Computed values

clean Si(001)-(2×1) with its surface layer replaced by As, neutral Ga atom on Si's site, 2.36 nm² simulation cell by rev-vdW-DF2//r2SCAN+rVV10 (remark: r2SCAN+rVV10 missed its lab check; includes a rearrangement of the surface) -> segregation energy from the ninth atomic layer to the third atomic layer (under a dimer row) (negative if favourable) 0.17 eV
clean Si(001)-(2×1) with its surface layer replaced by Sb, neutral Te atom on Si's site, 2.36 nm² simulation cell by r2SCAN+rVV10 (remark: this method missed its lab check; includes a rearrangement of the surface) -> segregation energy from the ninth atomic layer to the third atomic layer (under a dimer row) (negative if favourable) -0.24 eV, segregation energy from the ninth atomic layer to the fourth atomic layer (between the dimer rows) (negative if favourable) -0.12 eV
bare diamond(001) (2×1) surface, neutral Al atom on C's site, 1.01 nm² simulation cell by rev-vdW-DF2//r2SCAN+rVV10 (remark: r2SCAN+rVV10 missed its lab check; includes a rearrangement of the surface; its electronic state is in doubt) -> segregation energy from the ninth atomic layer to the third atomic layer (under a dimer row) (negative if favourable) -5.13 eV, segregation energy from the ninth atomic layer to the fourth atomic layer (under a dimer row) (negative if favourable) -0.41 eV